Calculated properties

tetragonal Fe$_2$B(001)/rhombohedral BaSiF$_6$(10$\bar{1}$0)
functional: r²SCAN+rVV10 with HSE06 band edges
remark: this method failed a lab check: a barrier's change between two metals on one substrate
electron barrier: 3.82 eV
hole barrier: 6.49 eV

Fe/N-terminated diamond(001) metal-semiconductor junction
functional: r²SCAN with HSE06 band edges
remark: this method failed its lab check
electron barrier: 2.84 eV
hole barrier: 2.46 eV

Ru$_2$Si/Si(111) metal-semiconductor junction, with Cl segregation
functional: r²SCAN with HSE06 band edges
remark: this method failed its lab check
electron barrier: 0.51 eV
hole barrier: 0.61 eV

tetragonal TiH$_2$(101)/hexagonal Ba$_4$Ta$_2$O$_9$(0001)
functional: r²SCAN+rVV10 with HSE06 band edges
remark: this method failed a lab check: a barrier's change between two metals on one substrate
electron barrier: 4.75 eV
hole barrier: 0.85 eV